DFT results

* low-density amorphous structure of InGaZnO4 at 5.53 grams per cubic centimetre, Zn atom (bonded to 4 O at 1.89 to 2.07 Å), defect-free, quenched sample 5: HSE06 on r2SCAN geometries (remark: such values missed their lab check; a learned potential made the glass) quadrupole coupling C_Q of ⁶⁷Zn -21.8 MHz
* C2H2_ad on N-term. ε-TaN(10-11): rev-vdW-DF2 (remark: this method missed its lab check) adsorption energy (negative if bound) -3.64 eV, formation energy (against CH4(g) and H2(g)) 0.86 eV
* CH3CH* dissociation to CH2CH* + H* at the (10-11) surface of ruthenium: RPBE//rev-vdW-DF2 activation barrier from the adsorbed reactant 0.53 eV
* CH2 adsorbed on the Ir(111) surface precovered with 7.8 × 10^14 CO/cm², 1.03 nm² cell: r2SCAN+rVV10//rev-vdW-DF2 (remark: the same calculation in rev-vdW-DF2 missed its lab check on clean surfaces; the layer rearranges into a higher form than its reference, and a lower one may exist) formation energy (against CH4(g) and H2(g)) 1.02 eV
* amorphous SiO2 film surface with an areal OH density of 4.1/nm², trichloro(cyclopentadienyl)hafnium adsorbed on a full inhibitor layer of acetic acid (bound by AcOH + OH* → C2H3O2* + H2O; 3.4 per nm²), 1.45 nm² cell: optB88-vdW//r2SCAN+rVV10 (remark: not checked against measurements; one patch of a glass that a learned potential made; the slab has a lower form) molecular adsorption energy (negative if bound) -1.05 eV
* unsupported 4-cation-layer (101) slab cleaved from ferroelectric o-HfO2 (Pca21), polar axis c, 1×2 cell, with 1 × (O²⁻ added on the positive face and O²⁻ taken off on the negative face) per 73 Å² cell: r2SCAN+rVV10 (remark: not checked against measurements; it may have no barrier to the lower form; only metastable) polar displacement in the film's middle as a share of the bulk's (along the bulk's direction) 124 %, polar displacement of the cations relative to the anions in the film's middle (in-plane magnitude) 0.224 Å, polar displacement of the cations relative to the anions in the film's middle (toward the positive face) 0.282 Å
* diamond cubic Si [Fd-3m], Bi on Si's site next to interstitial N, charge +1, Cs symmetry: HSE06 at r2SCAN's lattice mean distance from N to 3 Si neighbours (for the defect's N, 64-site cell, one k-point) 1.731 Å
* the reaction CH3CH2CH2* → CH3CH2CH* + H* on Si-terminated C49-TiSi2(021) (axes a < c < b): rev-vdW-DF2 (remark: this method missed its lab check) activation barrier from the adsorbed reactant 0.93 eV
* polar o-HfO2 with 9.38% of the cations replaced by Mn and 4.69% of the O sites left vacant as compensation, stress-free, one quasi-random Hf29Mn3O61 cell, single domain, axis 1 the long one and 3 along the polarization as counted from fluorite: HSE (remark: not checked against measurements; the polar phase is strongly distorted) elastic constant C11 296 GPa, elastic constant C22 386 GPa, elastic constant C33 395 GPa, elastic constant C23 121 GPa, elastic constant C13 80 GPa, elastic constant C12 108 GPa
* gaseous carbonyl sulfide (COS), C atom (bonded to O and S), isolated molecule: r2SCAN on r2SCAN+rVV10 geometries Bader charge of C (ground state) 0.59 e, Bader charge of C (with the core hole, counting its charge) 0.00 e
* gaseous Cu(acac)(OH2)⁻, doublet, in loosely held pieces, anion of: (acetylacetonato)(aqua)copper: ωB97X-D3(BJ) shortest Cu-O distance 2.115 Å
* gaseous SnH(OMe2), name: (dimethyl ether)hydridotin: ωB97M-V//ωB97X-D3(BJ) (remark: not checked against measurements) adiabatic ionization energy 5.94 eV